Computed values

We ran DFT (r2SCAN) on a Si vacancy near the interface of SiO2 on 4H-SiC(11-20) (3.8 Å into the 4H-SiC from interface 1, at a site bonded to 4 C, Fermi level at the VBM of 4H-SiC, against Si) (remark: one site in one model; not checked against measurements) and found that its formation energy (charge -1) is 8.46 eV, its formation energy (charge -2) is 10.48 eV, its formation energy (charge -3) is 13.00 eV and its formation energy (charge -4) is 16.03 eV.

When CH2OH adsorbed on Ir(111) precovered with 1.9 (MeCp) per nm² (1.61 nm² cell) is calculated with RPBE//rev-vdW-DF2 (remark: the same calculation in rev-vdW-DF2 missed its lab check on clean surfaces), the formation energy (against CH4(g), H2O(g) and H2(g)) is 1.91 eV.

We ran RPBE//rev-vdW-DF2 on SiH₃SiH₂SiH₂ on Si-terminated NbSi₂(101̄2) with 7.8 preadsorbed CH₃ per nm² (supercell area of 1.53 nm²) (remark: the same calculation in rev-vdW-DF2 missed its lab check on clean surfaces; the surface itself rearranges; an adsorbed state may be short-lived; may include a further rebuilding of the surface) and found that its formation energy (against SiH4(g) and H2(g)) is 1.25 eV and its change in adsorption energy from the clean surface (positive if weaker) is 1.68 eV.

When Mg_Ga near the a-Al₂O₃/a-InGa₃Zn₂O₈ interface (0.3 Å into the amorphous InGa3Zn2O8 from interface 1, at a site bonded to 4 O, Fermi level at the VBM of amorphous InGa3Zn2O8, against hcp Mg and α-Ga) is calculated with hybrid DFT (HSE06) (remark: one site in one model; a hybrid's energy for a metal is a doubtful reference; not checked against measurements), the formation energy (charge 0) is 0.56 eV and the formation energy (charge -1) is 1.70 eV.

We ran RPBE//rev-vdW-DF2 on CF₃CCHC(CF₂)O adsorbed on Al/Cu-terminated θ-CuAl₂(101) (remark: the same calculation in rev-vdW-DF2 missed its lab check) and found that its formation energy (against H2O(g), CH4(g), HF(g) and H2(g)) is 10.97 eV.

We ran HISS on F interstitial near the amorphous HfO₂/amorphous In₃GaZn₂O₈ interface (0.6 Å into the amorphous HfO2 from interface 2, bonded to 1 Hf at charge +1, bonded to 2 Hf at charge -1, Fermi level at the VBM of amorphous In3GaZn2O8, against F2 molecules) (remark: one site in one model; not converged with the cell's size; not checked against measurements) and found that its formation energy (charge +1) is -3.06 eV.

When atomic H adsorbed on Mo(321) precovered with 2.7 CH2CHCH2 per nm² (1.11 nm² cell) is calculated with r²SCAN+rVV10//rev-vdW-DF2 (remark: the same calculation in rev-vdW-DF2 missed its lab check on clean surfaces), the formation energy (against H2(g)) is -0.83 eV and the change in adsorption energy from the clean surface (positive if weaker) is 0.07 eV.

When CH₃CHOH* on Ru(0001) with C5H5 preadsorbed at 1.9 nm⁻² (supercell area of 1.59 nm²) is calculated with optB88-vdW//rev-vdW-DF2 (remark: the same calculation in rev-vdW-DF2 missed its lab check on clean surfaces), the formation energy (against CH4(g), H2O(g) and H2(g)) is 1.40 eV.

We ran DFT (r2SCAN) on an As vacancy near the interface of Al2O3 on In0.5Ga0.5As(110) (9.1 Å into the In0.5Ga0.5As from interface 2, the lower (110) face of In0.5Ga0.5As against Al2O3, at a site bonded to 2 Ga + 2 In, Fermi level at the VBM of In0.5Ga0.5As, against grey As) (remark: one site in one model; the defect moves or rebonds away from this site; not checked against measurements) and found that its formation energy (charge -3) is 5.02 eV.

When cyclo[CCCCHCHCH]* on Rh(100) is calculated with optB88-vdW//rev-vdW-DF2 (remark: the same calculation in rev-vdW-DF2 missed its lab check), the formation energy (against CH4(g) and H2(g)) is 7.08 eV.